Simulation summary

With r2SCAN meta-GGA, we obtain for MgLu₃Rh₃Cu₂ (Amm2) (biaxially strained by +1.6% in the (001) plane) a volume of 18.1 Å³ per atom. With DFT (PBEsol), we obtain for CoAg6Al (P4/mmm) a volume of 15.7 Å³ per atom.